{"compound": "3C-SiC", "system": "V_C–H_i center, 3C polytype, charge 0, spin 1/2, about C2v symmetry, nucleus: C with 4 Si at 1.87 to 1.89 Å, 1.87 Å from the atom with the most spin, mean of 4 alike", "method": "r²SCAN on HSE06 geometries", "net spin on the atom (in its Voronoi cell) [electrons]": 0.017}
{"compound": "polar orthorhombic (Pca21) HfO2 with Ba on 3.12% of the cation sites and compensating vacancies on 1.56% of the O sites", "system": "(001) film at +1% biaxial strain, one quasi-random Hf31BaO63 cell, uniform polarization reversal with oxygen crossing the cation planes, through Pbcm", "method": "HSE06 on r²SCAN+rVV10 geometries", "remark": "not checked against measurements", "switching barrier [meV per formula unit]": 192.0}
{"compound": "Langmuir–Hinshelwood step cyclo[C(CH2CH3)(O)CCHCHCH](a) + O(a) → cyclo[C(CH2CH3)(O)CCCHCH](a) + OH(a) over Ru(10-15)", "method": "r²SCAN+rVV10//rev-vdW-DF2", "remark": "the same calculation in rev-vdW-DF2 missed its lab check", "activation barrier from the separately adsorbed reactants [eV]": 1.60}
{"compound": "scandium–yttrium neutral-atom pair in isolation", "system": "collision treated classically, repulsive wall only, lowest state found, as a function of relative translational energy", "method": "scalar-relativistic CCSD(T)", "remark": "not checked against measurements", "momentum-transfer cross section (at 100 eV) [Å²]": 4.19, "momentum-transfer cross section (at 300 eV) [Å²]": 2.52, "momentum-transfer cross section (at 1000 eV) [Å²]": 1.29}